Calculated properties

- PtBrCl (space group Cc), +0.5% biaxial strain in the (010) plane: LDA CBM effective mass 0.58 m_e
- ordered Ge₀.₁Si₀.₉ (space group I4̄m2), +1.6% uniaxial deformation along [100]: optB88-vdW CBM effective mass 0.28 m_e
- ordered Ge₁.₅Si₁.₅N₄ (space group C2), -1% biaxial strain parallel to (100): GGA-PBEsol CBM effective mass 0.39 m_e
- BaSrHfPbO₆ (space group Pmm2): GGA-PBE CBM effective mass 0.29 m_e
- AuBiF₄ (space group Cmmm): rev-vdW-DF2 CBM effective mass 0.67 m_e
- ordered Cd₀.₅Zn₀.₅SnO₂ (space group P4mm): PBE+D3(BJ) CBM effective mass 0.46 m_e
- BeGeF₄ (space group Pnma): rev-vdW-DF2 CBM effective mass 1.04 m_e
- Cd₄SnS₆ (space group Cc): GGA-PBEsol CBM effective mass 0.16 m_e
- GeTi₂O₆ (space group C2): RPBE (remark: doubtful) CBM effective mass 1.80 m_e
- ordered Sr₀.₅Ca₀.₅TiO₃ (space group P4mm): PBE+U (remark: doubtful) CBM effective mass 0.64 m_e
- ordered Mg₀.₅Zn₀.₅O (space group P3m1), (101̄0) in-plane biaxial strain of +2%, no out-of-plane cell relaxation: GGA-PBE CBM effective mass 0.24 m_e
- Ca₃PbF₈ (space group Pm3̄m): GGA-PBE CBM effective mass 1.11 m_e